Crystal & Space group & Theory & Result \\
\hline
AlGaHgS$_4$ & No. 82 & r2SCAN + spin-orbit coupling & valence split off energy 0.051 eV; valence spin splitting 0.00 meV; valence spin splitting coefficient α 0.10 eV Å; conduction spin splitting 0.00 meV \\
HgCd3Te4 & I-42m & r2SCAN + spin-orbit coupling & valence split off energy 0.81 eV; valence spin splitting 0.00 meV; conduction spin splitting 0.00 meV \\
lithium zinc antimonide (LiZnSb) & No. 216 & r2SCAN + spin-orbit coupling & valence split off energy 0.68 eV; valence spin splitting 0.00 meV; conduction spin splitting 0.00 meV \\
BrCs$_6$F$_5$ & No. 12 & r2SCAN + spin-orbit coupling & valence split off energy 0.29 eV; valence spin splitting 0.00 meV; valence spin splitting coefficient α 0.00 eV Å; conduction spin splitting 0.00 meV; conduction spin splitting coefficient α 0.00 eV Å \\
CsGa$_2$H$_8$K & No. 148 & r2SCAN + spin-orbit coupling & valence split off energy 0.075 eV; valence spin splitting 0.00 meV; valence spin splitting coefficient α 0.00 eV Å; conduction spin splitting 0.00 meV; conduction spin splitting coefficient α 0.00 eV Å \\
HgMg$_2$Se$_5$Zn$_2$ & No. 119 & r2SCAN + spin-orbit coupling & valence split off energy 0.31 eV; valence spin splitting 1 meV; valence spin splitting coefficient α 0.07 eV Å; conduction spin splitting 0.00 meV; conduction spin splitting coefficient α 0.07 eV Å \\
Sr2HgAs2 & Cmc21 & r2SCAN + spin-orbit coupling & valence split off energy 0.23 eV; valence spin splitting 0.00 meV; valence spin splitting coefficient α 0.32 eV Å; conduction spin splitting 0.00 meV; conduction spin splitting coefficient α 0.31 eV Å \\
RbZn4AsP2 & P4/mmm & r2SCAN + spin-orbit coupling & valence split off energy 0.14 eV; valence spin splitting 0.00 meV; valence spin splitting coefficient α 0.00 eV Å; conduction spin splitting 0.00 meV; conduction spin splitting coefficient α 0.00 eV Å \\
BeGa$_2$S$_4$ & No. 82 & r2SCAN + spin-orbit coupling & valence split off energy 0.082 eV; valence spin splitting 0.00 meV; conduction spin splitting 0.00 meV \\
ordered GaSb$_{0.25}$As$_{0.75}$ & No. 215 & r2SCAN + spin-orbit coupling & valence split off energy 0.45 eV; valence spin splitting 0.00 meV; conduction spin splitting 0.00 meV \\
CoH$_6$RbSr & No. 216 & r2SCAN + spin-orbit coupling & valence split off energy 0.089 eV; valence spin splitting 0.00 meV; conduction spin splitting 0.00 meV \\
HfLi$_3$S$_8$Sc$_3$ & No. 166 & r2SCAN + spin-orbit coupling & valence split off energy 0.13 eV; valence spin splitting 0.00 meV; valence spin splitting coefficient α 0.00 eV Å; conduction spin splitting 0.00 meV; conduction spin splitting coefficient α 0.00 eV Å \\